Compound	Case	Functional	Remark	Integrated IR absorption intensity per cell, polarised along the surface normal [km/mol]
α-cristobalite SiO2(101) surface with 4.9 single silanol groups per nm²	band of the skeletal bend at CH bonded to two C and Hf (mixed with the skeletal bend at Hf bonded to 11 C and O; the highest in wavenumber of 3 such; 2 modes per cell) at the reacting site after the step O-H* + Hf(MeCp)2Me(OMe) → O-Hf(MeCp)2Me* + MeOH, slab model with a cell area of 1.6 nm²	PBEsol	not checked against measurements; the product may have lower forms	0.8